Computed values

crystal & space group & system & functional & remark & result \\
\hline
zinc-blende aluminum antimonide & - & tantalum interstitial defect & DD-RSH-CAM & - & distance from the Ta atom to its nearest neighbour, Al (charge +2) 2.79 Å; distance from the Ta atom to its nearest neighbour, Al (charge +1) 2.65 Å; distance from the Ta atom to its nearest neighbour, Al (charge 0) 2.64 Å \\
N substituting for one Ta atom at a depth of 4.0 Å in Al-terminated Al$_3$Ta(110) & - & N displaced from the lattice site after relaxation & BEEF-vdW on rescaled rev-vdW-DF2 geometries & the same calculation in rev-vdW-DF2 missed its lab check on pure metals & substitution energy (N taken from gaseous NH3 minus 3/2 H2, Ta returned to solid Ta) 2.33 eV \\
beta-MoSi2 & P6222 & interstitial Cr & r²SCAN & a lower state may be missing & unpaired electrons (charge +2) 0.0; unpaired electrons (charge +1) 1; local moment on the Cr atom (charge +1, in its PAW sphere) 0.55 μB \\
non-crystalline Si$_3$N$_4$ with 4.3 surface NH$_2$ and 4.3 surface NH per square nanometer & - & reaction N-H* + Hf(MeCp)2Me2 → N-Hf(MeCp)2Me* + CH4 (Hf(MeCp)2Me2 = dimethylbis(methylcyclopentadienyl)hafnium) at a full inhibitor layer of acetylacetone (enol) (bound by Hacac + NH2* → C5H7O2* + NH3; 3.4 per nm²), A = 1.16 nm² per cell & ωB97M-V//r2SCAN+rVV10 & not checked against measurements; from a constrained structure, not a true saddle; its edge-sharing tetrahedra may be unusually reactive; one patch of a glass that a learned potential made; the slab has a lower form & transition-state energy (relative to the separated reactants) 7.76 eV; activation barrier (from the adsorbed state) 8.64 eV; shift of the transition-state energy by the inhibitor (inhibited less uninhibited surface, each at its best site) 7.56 eV \\
the gas-phase reaction Ga(NMe2)3 + H2S → Ga(NMe2)2(SH) + HNMe2 & - & - & ωB97M(2)//PBE0-D3(BJ) & not checked against measurements & reaction enthalpy at 298 K -56.0 kJ/mol \\
NH2 adsorbed on Ru(0001) precovered with 1.3 dmbd per nm² & - & 1.59 nm² cell, dmbd: 2,3-dimethylbutadiene & rev-vdW-DF2 & - & shortest bond from adsorbate N to surface Ru 2.11 Å; N-H bond length within the adsorbate 1.02 Å \\
aqueous Si(OH)$_2$F-CH$_2$SiH$_3$ + HF$_2$⁻ reaction (Si-C bond broken, SiC or SiCO cluster model) & - & 3 extra explicit H2O, [etchant] = 1 M, associative pathway & PBE0-D3(BJ)/SMD//B3LYP-D4 & this method missed its lab check & Gibbs energy barrier at 25 °C (largest rise from the reactants or any minimum reached first) 140.6 kJ/mol; log10 of the Eyring rate per bond in s⁻¹ (25 °C, 1 mol/L of etchant) -11.8 \\
baddeleyite-type hafnia & - & arsenic at the oxygen position, on O bonded to 3 Hf at 2.08 Å on average, magnetization 1 μB per cell at charge 0 and 0 μB per cell at charge -1 & HISS & one charge is never the lowest (negative U); the host also self-traps holes; such barriers missed their lab check, and real ones can be far lower & Marcus capture barrier (hole capture at charge -1) 2.39 eV \\
amorphous GaF3 & - & reaction Ga* + 3 F* + 3 Al(CH3)3(g) → Ga vacancy + Ga(CH3)3(g) + 3 AlF(CH3)2(g) at a top Ga atom (originally bonded to 5 F), 1.39 nm² cell & RPBE//r2SCAN+rVV10 & r2SCAN+rVV10 missed its lab check on which materials etch; one site of one small amorphous model & overall reaction energy per atom removed -1.63 eV \\
diamond cubic silicon & - & fluorine interstitial defect adjacent to nitrogen at a substitutional site, lowest-energy configuration for each charge state & DD-r2SCAN & - & lowest principal value of the elastic dipole (positive if it expands the crystal) (charge 0) -17.0 eV; middle principal value of the elastic dipole (positive if it expands the crystal) (charge 0) -15.3 eV; highest principal value of the elastic dipole (positive if it expands the crystal) (charge 0) 14.5 eV \\
a-GaZnO (Ga:Zn = 1:5) & - & O atom (bonded to 1 Ga and 2 Zn; 3.64 Å from the defect) at an O vacancy holding one H (charge -1; as H on metal; the missing O was bonded to 2 Ga and 1 Zn; nearest metals Ga at 1.7 Å, Zn at 1.8 Å, Ga at 2.5 Å, Zn at 3.1 Å and Zn at 3.3 Å) & r²SCAN & such values missed their lab check; a learned potential made the glass; metals trap two of the electrons, and in HSE06 such forms are almost never as stable as charge +1 & quadrupole coupling C_Q of ¹⁷O 4.58 MHz; field-gradient asymmetry η 0.89 \\
wurtzite gallium(III) nitride & P6$_3$mc & rhenium at the gallium position, net magnetization 1 μB (q = +3), 2 μB (q = +2) & HISS & - & mass-weighted displacement ΔQ between the charge states (+3/+2) 1.36 amu^½ Å; largest displacement of an atom between the charge states (+3/+2) 0.08 Å \\
reaction SiCl2I* → SiClI* + Cl* on Si-terminated ZrSi2(021) (axes c < a < b) & - & - & rev-vdW-DF2 & this method missed its lab check; the barrier may be too low, as DFT didn't follow the whole path & activation barrier from the adsorbed reactant 0.25 eV \\
a-InZnO (In:Zn = 1:1) & - & Zn atom (bonded to 4 O; 3.41 Å from the defect) at an O vacancy (charge +2; the missing O was bonded to 3 In and 1 Zn; nearest metals Zn at 2.1 Å, In at 2.2 Å, In at 2.5 Å, In at 2.7 Å and Zn at 3.4 Å) & r²SCAN & not checked against measurements; a learned potential made the glass; without the cell's charged background, about 0.2 eV higher per unit of positive charge; with the core hole its sign may differ & initial-state Zn 1s binding-energy shift (relative to its element's mean in the defect-free film) 0.37 eV; initial-state Zn 1s binding-energy shift (relative to the same atom without the defect) 0.12 eV \\
Ga$_2$O$_3$ with an amorphous structure & - & O atom (neighbours Ga at 1.82 Å (which has 3 O), Ga at 1.87 Å (5 O), Ga at 1.93 Å (5 O); 6.1 Å from the defect) at an O vacancy holding one H (charge 0; as H on metal; the missing O was bonded to 3 Ga; nearest metals Ga at 1.8 Å, Ga at 1.8 Å, Ga at 1.9 Å, Ga at 3.1 Å and Ga at 3.7 Å) & r²SCAN & a learned potential made the glass; this form is never the stable one in HSE06 & net s spin on the atom (in its PAW sphere) 0.007 electrons; net p spin on the atom (in its PAW sphere) 0.050 electrons \\
dried a-SiO$_2$ with strained, exposed Si sites and 1.4 free OH/nm² & - & reaction HfCl4 → HfCl3* + Cl* at a full inhibitor layer of aniline (bound by aniline → C6H6N* + H*; 1.4 per nm²), A = 1.45 nm² per cell & rev-vdW-DF2//r2SCAN+rVV10 & not checked against measurements; an unconfirmed saddle; one patch of a glass that a learned potential made; the slab has a lower form & transition-state energy (relative to the separated reactants) 0.25 eV; activation barrier (from the adsorbed state) 1.15 eV; shift of the transition-state energy by the inhibitor (inhibited less uninhibited surface, each at its best site) 0.85 eV \\
unpassivated germanium (100) in the p(2×2) tilted-dimer structure & - & surface Ge atom (bonded to 3 Ge, and to N of the adsorbate; 0.5 Å below the adsorbate-free surface's top heavy atom; one of 2 alike) beside the adsorbed product of the step Hf(NMe2)4 → Hf(NMe2)3* + NMe2*, adsorption density 0.78 nm⁻² & r2SCAN+rVV10 & the product may have lower forms & shortest bond length Ge-Ge 2.46 Å; longest bond length Ge-Ge 2.51 Å; bond length Ge-N (to the adsorbate) 1.88 Å \\
Sc-doped monoclinic Hf$_{0.5}$Zr$_{0.5}$O$_2$ (P21/c) with Sc on 6.25% of cation sites and charge-compensating vacancies on 1.56% of O sites & - & epitaxially strained to the (111) plane of the polar phase at -1% biaxial strain, in its own lowest-energy orientation, single Hf$_{15}$Zr$_{15}$Sc$_2$O$_{63}$ SQS & r2SCAN+rVV10 & the monoclinic phase is strongly distorted & mean Born effective charge of Sc 3.92 e; mean Born effective charge of Hf 5.19 e; mean Born effective charge of Zr 5.28 e; mean Born effective charge of O -2.62 e \\
wurtzite AlN co-doped with Zn (16.7% of cation sites) and Ti (16.7% of cation sites) & - & (0001) film, 0% biaxial strain, one Al$_{32}$Zn$_8$Ti$_8$N$_{48}$ SQS, single-domain & GGA-PBEsol & not checked against measurements & piezoelectric constant e33 1.70 C/m²; piezoelectric constant e31 -0.58 C/m²; piezoelectric constant e15 -0.26 C/m²; piezoelectric constant e31,f of a clamped film -1.34 C/m² \\
gas-phase EI fragmentation pathway AsOBr + e⁻ → AsO + Br⁺ + 2e⁻ & - & - & B2GP-PLYP-D3(BJ)//ωB97X-D3(BJ) & not checked against measurements & thermochemical threshold energy at 0 K 14.48 eV \\
CF$_3$C(O)$_2$CHC(CF$_3$)O(ads) → CHC(CF$_3$)O(ads) + CF$_3$C(O)O(ads) on Ir(111) & - & - & RPBE//rev-vdW-DF2 & - & activation barrier from the adsorbed reactant 0.11 eV \\
arsenic–krypton neutral-atom pair in isolation & - & lowest-energy state found, separate α and β spatial orbitals & scalar-relativistic r2SCAN & - & expectation value of S² (2.2 Å apart) 0.76; expectation value of S² (2.4 Å apart) 0.76; expectation value of S² (2.6 Å apart) 3.75; expectation value of S² (2.8 Å apart) 3.75; expectation value of S² (3 Å apart) 3.75; expectation value of S² (3.25 Å apart) 3.75 \\
H$_3$O⁺-assisted hydrolysis of Ga(OH)$_2$(H$_2$O)–AsH$_2$ (a cluster mimicking GaAs) at the Ga–As bond in water & - & no further explicit waters, etchant at 1 mol/L, hydrolysis & ωB97M-V/SMD//B3LYP-D4 & this method missed its lab check; includes the metal's uptake of water; the metal may hold too few waters; with so few waters the separated reactants lie too high, so the etchant seems too reactive & electronic energy of the reactant complex relative to the separated reactants -107.4 kJ/mol; electronic energy of the first transition state relative to the separated reactants (H transfer) -11.4 kJ/mol; electronic energy of the intermediate relative to the separated reactants (with the bond whole and no new group other than water on the metal) -77.2 kJ/mol; electronic energy of the second transition state relative to the separated reactants (Ga-As breaks) -62.4 kJ/mol; electronic energy of the product complex relative to the separated reactants -65.0 kJ/mol \\
initially unpassivated RuAl(110) with nitrogen adsorbed to an areal density of 8.0 atoms/nm² & - & reaction 1/2 N2(g) → N(surface), surface area of 1.00 nm² per cell & r2SCAN+rVV10 & this method missed its lab check; r2SCAN+rVV10's magnetism here may be an artefact; this coverage is unstable against its neighbours, or a lower structure was missed & mean reaction energy (from zero up to this coverage) -0.50 eV; mean reaction energy (from 4.0 per nm² up to this coverage) -0.08 eV \\